At the PET-OMat-S (machine-learned potential) level, MgPb5Se2Te4 in P3m1 shows an elastic constant C11 of 42.88 GPa, an elastic constant C12 of 42.36 GPa, an elastic constant C13 of 10.06 GPa, an elastic constant C33 of 85.34 GPa and an elastic constant C44 of 9.41 GPa.
According to PBEsol+DMFT, rutile vanadium dioxide (+1.5% shear, axes [001] and [100]) has a largest lasting magnetic moment of any d shell in the paramagnetic regime of 0.653 μ_B, an instantaneous d-shell moment (maximum over sites) of 1.573 μ_B and a quasiparticle mass enhancement 1/Z of 2.026.
According to N12, Zr3TiSe in Pm-3m has a theoretical energy band gap of 0.00 eV.
According to DFT-HSE06, CaCu3O4 in Cmmm (-1.5% uniaxial strain along [010], other dimensions held) (remark: doubtful) has a theoretical energy band gap of 2.62 eV.
At the DFT-PBEsol level, Ti2Mn2VFeAl2 in P-4m2 (remark: doubtful) shows a formation energy per atom of -0.27 eV per atom.
According to DFT-PBEsol, PrScOS2 in P4/nmm has a density of 4.846 g/cm^3, an average nearest-neighbour interatomic distance of 2.401 Å, a lattice parameter along the a axis of 3.753 Å, a c lattice constant of 12.95 Å and an average nearest-neighbor distance at the 4-coordinate Pr site of 2.275 Å.
According to GFN1-xTB (tight binding), Ag2CdBr2I2 in P1 (remark: without LO-TO splitting) has a highest phonon wavenumber at q = 0 (without LO–TO splitting) of 168 cm-1.
At the mBEEF level, Ga4SnSb2Te in Cm shows a theoretical energy band gap of 0.00 eV.